* γ-Ca2SiO4: r2SCAN+rVV10 ρ 3.02 g/cm^3, E_hull (compound itself excluded from the hull) -21 meV per atom, cohesive energy E_c 6.31 eV atom⁻¹; vs experiment: density 2.97 g/cm³ (γ, 298 K)
* Pb2(BF4)F3 in R-3m: r2SCAN+rVV10 ρ 5.12 g/cm^3, E_hull (compound itself excluded from the hull) 117 meV per atom, cohesive energy E_c 4.58 eV atom⁻¹
* CaO in P63/mmc: DFT-r2SCAN ρ 3.36 g/cm^3, E_hull (compound itself excluded from the hull) 85 meV per atom, cohesive energy E_c 5.60 eV atom⁻¹; vs experiment: CaO (Fm-3m): density 3.32 g/cm³ (theoretical density), cohesive energy 1062.1 kJ/mol (atomization enthalpy from thermochemical formation enthalpies)
* βII-Li2CoSiO4: r2SCAN+U ρ 3.38 g/cm^3, E_hull (compound itself excluded from the hull) -31 meV per atom
* Li3Zn4NbS8 in P-4: DFT-r2SCAN ρ 3.20 g/cm^3, E_hull (compound itself excluded from the hull) 60 meV per atom, cohesive energy E_c 3.65 eV atom⁻¹
* GaAl2Sb3 in Cc: r2SCAN+rVV10 ρ 4.68 g/cm^3, E_hull (compound itself excluded from the hull) 3 meV per atom, cohesive energy E_c 3.38 eV atom⁻¹
* Al3RhO6 in Pc: DFT-r2SCAN ρ 5.13 g/cm^3, E_hull (compound itself excluded from the hull) 50 meV per atom, cohesive energy E_c 5.99 eV atom⁻¹
* ordered Sn0.125Ge0.5Si0.375 in I-42m: r2SCAN+rVV10 ρ 4.51 g/cm^3, E_hull (compound itself excluded from the hull) 39 meV per atom, cohesive energy E_c 4.23 eV atom⁻¹
* ScGe2 in Fddd: DFT-r2SCAN ρ 5.76 g/cm^3, E_hull (compound itself excluded from the hull) 178 meV per atom, cohesive energy E_c 4.35 eV atom⁻¹, D(E_F) 0.65 per eV per atom
* DyIn3O6 in Ia-3: DFT-r2SCAN ρ 7.36 g/cm^3, E_hull (compound itself excluded from the hull) 43 meV per atom
* W3Co3C in Fd-3m: DFT-r2SCAN ρ 14.67 g/cm^3, E_hull (compound itself excluded from the hull) 96 meV per atom, cohesive energy E_c 6.48 eV atom⁻¹, D(E_F) 0.74 per eV per atom
* SrNbF6 in R-3m: DFT-r2SCAN ρ 2.89 g/cm^3, E_hull (compound itself excluded from the hull) 62 meV per atom, cohesive energy E_c 5.31 eV atom⁻¹
* CuAlTe2 in P2_1/c: r2SCAN+rVV10 ρ 5.34 g/cm^3, cohesive energy E_c 3.60 eV atom⁻¹; vs experiment: CuAlTe2 (chalcopyrite, I-42d): density 5.47 g/cm³ (298 K)
* AlF3 in P4/nmm: DFT-r2SCAN ρ 2.98 g/cm^3, E_hull (compound itself excluded from the hull) 23 meV per atom, cohesive energy E_c 5.40 eV atom⁻¹; vs experiment: AlF3 (R-3c): cohesive energy 2067.5 kJ/mol, or 5.3571 eV per atom (298 K, standard enthalpy of atomisation); AlF3 (trigonal, R-3c): density 3.1 g/cm³
* La3Cu3Bi4 in I-43d: r2SCAN+rVV10 ρ 9.52 g/cm^3, E_hull (compound itself excluded from the hull) 8 meV per atom, cohesive energy E_c 4.31 eV atom⁻¹
* Gd12YCu3O24 in P-1: DFT-HSE06 ρ 7.67 g/cm^3, E_hull (compound itself excluded from the hull) 81 meV per atom